Computed values

*Al(N(CH3)2)3F → *Al(N(CH3)2)2F + *N(CH3)2 on RuAl(100) (Al-terminated); r2SCAN+rVV10//rev-vdW-DF2 (remark: this method puts whole depositions too far uphill); ΔE_r (each adsorbed species calculated separately): -0.33 eV
non-crystalline In-Zn oxide of metal composition In:Zn = 1:3, Zn atom (neighbours O at 1.89, 1.96 and 2.01 Å; nearest metal In at 2.86 Å; 2.28 Å from the defect) at an O vacancy (charge +1; the missing O was bonded to 4 Zn; nearest metals Zn at 1.9 Å, Zn at 2.1 Å, Zn at 2.3 Å, Zn at 2.4 Å and Zn at 3.4 Å); HSE06 on r2SCAN geometries (remark: not checked against measurements; a learned potential made the glass; the structure isn't a minimum in HSE06; it may ionize in a larger cell; the isotropic part lacks core polarization; this form is never the stable one in HSE06); ⁶⁷Zn isotropic hf coupling: 31.3 MHz; ⁶⁷Zn HFC tensor principal value of least magnitude: 27.4 MHz; ⁶⁷Zn hyperfine tensor eigenvalue of second-largest magnitude: 29.6 MHz; largest-magnitude ⁶⁷Zn A-tensor principal component: 36.9 MHz
decomposition of surface-bound MoO2Br2 to surface-bound MoOBr2 and O on Mo(110) with 5.3 coadsorbed Br atoms per nm², lateral cell area: 1.12 nm²; RPBE//rev-vdW-DF2 (remark: the layer rearranges into a higher form than its reference, and a lower one may exist; the saddle has no imaginary mode on a rigid slab; the top lies below the separated reactants or products); activation energy from the adsorbed reactant: -0.11 eV
non-crystalline In-Ga oxide of metal composition In:Ga = 1:1, hydroxyl's O at interstitial H (charge +1); LAK on r2SCAN geometries (remark: such values missed their lab check; a learned potential made the glass; some sites include a lasting rearrangement of the glass); mean magnitude of the ¹⁷O quadrupolar coupling constant C_Q over 16 sites: 5.71 MHz; ¹⁷O NMR quadrupolar coupling magnitude abs(C_Q), lowest of 16 sites: 3.71 MHz; 16-site maximum of the magnitude of C_Q = eQV_zz/h for O-17: 6.98 MHz; site-to-site variation in the absolute ¹⁷O quadrupole coupling constant C_Q (1σ, 16 sites): 0.82 MHz; size of the quadrupole coupling C_Q of ¹⁷O (mean over the 3 sites where it's bonded to 2 In): 5.75 MHz; average absolute ¹⁷O quadrupole coupling constant C_Q for the 5 sites where O is bonded to 2 In and 1 Ga: 5.93 MHz
In/Ta co-substituted Pca2₁ Hf0.5Zr0.5O2 (In on 12.5% of cation sites, Ta on 12.5% of cation sites), fully relaxed Hf12Zr12In4Ta4O64 supercell, one special quasi-random structure; r2SCAN+rVV10 (remark: not checked against measurements); average high-frequency dielectric constant ε_∞: 4.95
gaseous SiMe2(iPr), name: isopropyldimethylsilicon; ωB97M-V//ωB97X-D3(BJ); cation relaxation energy (E_relaxed − E_neutral geometry): -1.00 eV; E(anion//anion) − E(anion//neutral): -0.64 eV
As_2O≡Ga• centre near the interface of Al2O3 on Ga-terminated GaAs(001), 0.8 Å into the GaAs from interface 1, the upper cation-terminated (001) face of GaAs against Al2O3, total charge +1, reaction: Ga-H + H in a bond of the channel → bare Ga + H2; DFT-r2SCAN (remark: one path at one site in one model; the bonds that change differ from those named; the reactants have a lower arrangement; not checked against measurements); initial state (IS) energy with the zero set at the noninteracting neutral dangling bond, gas-phase H2 and GaAs valence-band-edge hole: -0.37 eV
gas-phase reaction [Hf(NCO)4]2 → 2 Hf(NCO)4; a collision-limit estimate on ωB97M(2)//PBE0-D3(BJ) (remark: not checked against measurements); log10 of the upper limit to the high-pressure-limit rate constant (s⁻¹) at 200 °C: 5.7; log10 of the upper limit to the high-pressure-limit rate constant (s⁻¹) at 300 °C: 7.9; log10 of the upper limit to the high-pressure-limit rate constant (s⁻¹) at 400 °C: 9.5
SiOCH(CH2N(CH3)2)(CH3)* on Ni-terminated δ-Ni2Si(100) (b < a < c setting); rev-vdW-DF2 (remark: this method missed its lab check); formation energy with gas-phase CH4, NH3, H2O, SiH4 and H2 molecules as reference: 1.72 eV
one zinc atom on an unsupported 1H-phase MoS2 monolayer with one sulfur vacancy on the upper side, adsorbed from above, 80-atom sheet supercell; r2SCAN+rVV10; energy of the highest occupied state referenced to the atom-side vacuum level: -5.52 eV; lowest unoccupied molecular orbital (LUMO) energy with respect to the vacuum on the atom's side of the sheet: -4.72 eV
amorphous HfO2 with 6.7 OH per nm², tetrakis(ethylmethylamido)hafnium adsorbed on a full inhibitor layer of butanethiol (bound by BuSH + OH* → C4H9S* + H2O; 3.3 per nm²), less one molecule per cell,, 1.19 nm² cell, gas at 10 Pa; transition-state theory on optB88-vdW//r2SCAN+rVV10 (remark: not checked against measurements; one patch of a glass that a learned potential made; with estimated vibrations); log10 of the fractional coverage of physisorbed or chemisorbed intact molecules in equilibrium with the gas at 250 °C, not counting reactions: -3.0
gas-phase reaction Zn(N(CH3)2)(C2H5) → ZnH(C2H5) + CH3NCH2; ωB97M-V//PBE0-D3(BJ) (remark: not checked against measurements); heat of reaction, ΔH, at 298 K: 100.2 kJ mol⁻¹
a-In–Ga–Zn–O with cation ratio In:Ga:Zn = 1:1:4, O atom (bonded to 2 In and 1 Zn; 3.79 Å from the defect) at interstitial H (charge -1; as a hydroxyl; nearest metals Zn at 2.5 Å, Zn at 2.6 Å, In at 2.7 Å, In at 2.8 Å and Zn at 2.9 Å); DFT-r2SCAN (remark: such values missed their lab check; a learned potential made the glass; it may ionize in a larger cell; metals trap two of the electrons, and in HSE06 such forms are almost never as stable as charge +1); ¹⁷O NMR quadrupolar coupling parameter C_Q: 5.12 MHz; η_Q: 0.27
In0.5Ga0.5P (110) surface, otherwise clean, reaction H* + H* → H2(g) (recombinative desorption) at two bonded surface atoms (Ga-H and P-H), lateral cell area of 1.36 nm²; r2SCAN+rVV10 (remark: not checked against measurements; one random arrangement of the alloy); net reaction energy to the desorbed, separated products: 0.39 eV; energy of reaction to the adsorbed products (desorption not included): 0.31 eV; desorption energy E_des (gaseous product): 0.08 eV
SiHCl2* dissociation to SiCl2* + H* at the (111) surface of rhodium; rev-vdW-DF2 (remark: this method missed its lab check; the saddle is mainly another motion than the bond's breaking); activation energy from the adsorbed reactant: 0.19 eV
clean (111) surface of iridium, full inhibitor layer of aniline (bound by aniline → aniline*), 1.59 nm² surface unit cell, packing density 1.3 molecules/nm²; transition-state theory on optB88-vdW//r2SCAN+rVV10 (remark: r2SCAN+rVV10 missed its lab check on layers' densities and losses; one more molecule would fit); log10 of the rate coefficient for molecular desorption in s⁻¹ at 150 °C: 0.6; log10 of the rate coefficient for molecular desorption in s⁻¹ at 250 °C: 4.4; log10 of the rate coefficient for molecular desorption in s⁻¹ at 350 °C: 7.0; log10 of the rate coefficient for molecular desorption in s⁻¹ at 450 °C: 8.8
P42/nmc-phase HfO2 with 12.5% Y and 6.25% Ce cation substitution, compensated by vacancies on 3.12% of the O sites, fully relaxed Hf26Y4Ce2O62 supercell, one special quasi-random structure; DFT (LDA) (remark: the same calculation in r2SCAN+rVV10 missed its lab check; the tetragonal cell is distorted, and is tetragonal only on average; linear only in small fields; functionals disagree widely); mean static relative permittivity at constant strain: 32.2; minimum principal static dielectric constant (clamped, constant strain): 23.1; middle eigenvalue of the static dielectric tensor at fixed strain: 33.6; largest principal static ε_r at constant strain: 39.9
cubic BAs (F-43m), Ta on B's site, in the growth that favours it most, with chemical potentials relative to the elements of -1.83 eV for Ta and -0.24 eV for B; r2SCAN with HSE06 band edges (remark: the defect may not keep this charge in a larger cell; an unsure finite-size correction; not checked against measurements); formation energy (charge -3, Fermi level at VBM): 12.49 eV
ClF3 bound to hydroxylated monoclinic ZrO2(-111), areal density of bridging OH 4.5/nm², molecular adsorption, coverage 0.75 nm⁻²; RPBE-D3//r2SCAN+rVV10 (remark: not checked against measurements; at best metastable, as a reacted form is lower in r2SCAN+rVV10); binding energy to the surface (negative if bound): -1.23 eV
clean (110) surface of tungsten, reaction Al(iBu)3 → C12H26Al* + H* (by C-H scission; Al(iBu)3 = triisobutylaluminium), A = 1.48 nm², P = 10 Pa; transition-state theory on optB88-vdW//r2SCAN+rVV10 (remark: r2SCAN+rVV10 missed its lab check on sticking probabilities; with estimated vibrations); log10 of the net rate per site in s⁻¹ at 150 °C, ignoring competing reactions: 4.3; log10 of the net rate per site in s⁻¹ at 250 °C, ignoring competing reactions: 4.2; log10 of the net rate per site in s⁻¹ at 350 °C, ignoring competing reactions: 4.2; log10 of the net rate per site in s⁻¹ at 450 °C, ignoring competing reactions: 4.1
the reaction N2H4* + Cl* → NH2NH* + HCl* on Mo/N-terminated β-Mo2N(001); rev-vdW-DF2 (remark: not checked against measurements); ΔE_r (each adsorbed species calculated separately): 1.34 eV
the reaction CH3CCCCH2* → CH2CCCCH2* + H* on Co/Si-terminated CoSi2(110); optB88-vdW//rev-vdW-DF2 (remark: the same calculation in rev-vdW-DF2 missed its lab check); activation energy from the adsorbed reactant: 0.88 eV
gaseous Ni(NH2)⁻, triplet, anion of: amidonickel; ωB97X-D3(BJ) (remark: a ground state's spin is unsure); zero-point energy: 0.614 eV
pre-reaction complex of the gas-phase silylation Al(CH3)2Cl + SiH2Cl2 → Al(SiHCl2)(CH3)Cl + CH4, calculated as a singlet; ωB97M-V//ωB97X-D3(BJ) (remark: not checked against measurements); ΔH(298 K) relative to separated reactants: -32.6 kJ mol⁻¹
amorphous Ga2O3, Ga atom (neighbours O at 1.84, 1.90, 1.93 and 2.03 Å; nearest metal Ga at 3.11 Å; 1.94 Å from the defect) at an O vacancy holding one H (charge 0; as H on metal; the missing O was bonded to 3 Ga; nearest metals Ga at 1.8 Å, Ga at 1.8 Å, Ga at 1.9 Å, Ga at 3.1 Å and Ga at 3.7 Å); DFT-r2SCAN (remark: not checked against measurements; a learned potential made the glass; this method's Ga and In couplings were 30 to 70% too small in two measured radicals; the isotropic part lacks core polarization; this form is never the stable one in HSE06); Ga-69 isotropic HFCC: 60.0 MHz; ⁶⁹Ga principal hyperfine coupling (smallest in magnitude): 57.0 MHz; intermediate-magnitude ⁶⁹Ga A-tensor principal component: 57.6 MHz; largest-magnitude ⁶⁹Ga A-tensor principal component: 65.4 MHz
the reaction CH3CCH* → CH2CCH* + H* on Si-terminated NiSi2(111); r2SCAN+rVV10//rev-vdW-DF2 (remark: not checked against measurements); ΔE_r (each adsorbed species calculated separately): 0.24 eV
wurtzite Al0.67Sc0.33N with B on 8.33% of the cation sites, (0001) film at -1% biaxial strain, one quasi-random Al28Sc16B4N48 cell, uniform polarization reversal through the layered hexagonal structure; DFT (LDA) (remark: not checked against measurements); ferroelectric switching barrier: 197.0 meV per formula unit; ΔE(reversed − initial), same dopant site occupancy: 17.6 meV per formula unit
O_Se defect in a free-standing GaSe monolayer; rev-vdW-DF2 (remark: a lower bound, as the guest's own compounds aren't counted; not checked against measurements); defect formation energy in the neutral charge state, Ga-rich limit, O2 gas as the O reservoir: -2.51 eV; defect formation energy in the neutral charge state, Se-rich limit, O2 gas as the O reservoir: -1.46 eV
3C-SiC (space group F-43m) with 0.926% of the C atoms replaced by P (4.5×10²⁰ cm⁻³), periodic dopants in the neutral charge state, lattice vectors of the r2SCAN-relaxed undoped host, spin-orbit effects omitted; TASK on r2SCAN geometries (remark: not checked against measurements); Fermi energy above the conduction band edge for jellium doping of the pure host to the same electron density: 0.325 eV
amorphous In-Ga-Zn oxide (In:Ga:Zn = 2:1:1), In atom (bonded to 6 O; 3.92 Å from the defect) at an O vacancy holding one H (charge +1; as H on metal; the missing O was bonded to 2 In and 2 Zn; nearest metals Zn at 2.0 Å, In at 2.2 Å, In at 2.2 Å, Zn at 2.5 Å and Zn at 3.5 Å); DFT-r2SCAN (remark: not checked against measurements; a learned potential made the glass; without the cell's charged background, about 0.2 eV higher per unit of positive charge; with the core hole its sign may differ); initial-state contribution to the In 1s binding energy shift from the average over In atoms in the defect-free film: 0.20 eV; initial-state indium 1s core-electron binding energy minus that of the same atom without the defect: 0.07 eV
WF6 adsorbed on silanol-terminated α-quartz SiO2(0001), 9.7 geminal Si–OH nm⁻², molecular adsorption, coverage 0.70 nm⁻²; rev-vdW-DF2//r2SCAN+rVV10 (remark: the same calculation in r2SCAN+rVV10 missed its lab check); binding energy to the surface (negative if bound): -0.23 eV
gas-phase dissociative electron attachment e⁻ + Al(vinyl)3 → Al(vinyl)2 + C2H3⁻; ωB97M-V//ωB97X-D3(BJ) (remark: not checked against measurements); minimum energy thermochemically required for the reaction at 0 K: 3.35 eV